Computed values

Zn2SnGeO6 (space group R3), neutral vacancy on the Sn sublattice, 40 atoms per supercell by GGA-PBE -> total spin magnetic moment of the cell 4 μ_B, maximum local spin moment 0.347 μ_B
Hf4S5ClSe2 (space group P3m1), two widely spaced dopants by DFT-LDA (remark: doubtful) -> total spin magnetic moment of the cell 0.006 μ_B
ScInAl2N4 (space group I-4), Cd on the Al site (site 1 of 2), 25% Cd-doped, under -1% (001) epitaxial strain by GGA-PBEsol -> total spin magnetic moment of the cell 0.992 μ_B, maximum local spin moment 0.148 μ_B
MgZnO2 (space group P3m1), Fe substituting for Zn (site 3 of 3), 1 in 9 by GGA-PBEsol (remark: doubtful: the moment doesn't fit the electron count, so bands are partly filled on this k-mesh) -> total spin magnetic moment of the cell 4.125 μ_B, maximum local spin moment 3.566 μ_B
calcium sulfate (space group F-43m), neutral vacancy on the S sublattice, 24 atoms per supercell by GGA-PBE -> total spin magnetic moment of the cell 6 μ_B
chalcopyrite CuAlSe2 (space group I-42d), neutral Cu-on-Al antisite, 32-atom cell by GGA-PBEsol -> total spin magnetic moment of the cell 0.013 μ_B, maximum local spin moment 0.001 μ_B
AlHf2VO8 (space group I-4), neutral vacancy on the O sublattice (next to 1 Al), 24 atoms per supercell by GGA-PBE -> total spin magnetic moment of the cell 2 μ_B, maximum local spin moment 0.946 μ_B
RbVCl3 (space group P63/mmc), S on the Cl site, 16.7% S doping by GGA-PBE -> total spin magnetic moment of the cell 5 μ_B, maximum local spin moment 2.217 μ_B
ε-gallium selenide, Si on the Ga site (site 2 of 2), +1% biaxial strain in the (0001) plane, 1/16 doping by PBE+D3(BJ) (remark: doubtful) -> total spin magnetic moment of the cell 0.187 μ_B, maximum local spin moment 0.018 μ_B
Sc2GaAlO6 (space group R3), Zr on the Sc site (site 2 of 2), 1 out of 8 by r2SCAN meta-GGA -> total spin magnetic moment of the cell 0.926 μ_B, maximum local spin moment 0.245 μ_B
Al2O3 (space group R3m), neutral Al interstitial, 35-atom cell by GGA-PBE -> total spin magnetic moment of the cell 1 μ_B, maximum local spin moment 0.028 μ_B
MgMnS3 (space group R-3), Cr on the Mn site, 1 out of 6 by DFT-LDA -> total spin magnetic moment of the cell 0.933 μ_B, maximum local spin moment 2.485 μ_B